## KNbSe2 (No. 11), (10-1) slab
r2SCAN+rVV10 results
surface formation energy: 0.33 J/m^2

## BiMoO3 (No. 161), (0001) slab
r2SCAN+rVV10 results
surface formation energy: 1.10 J/m^2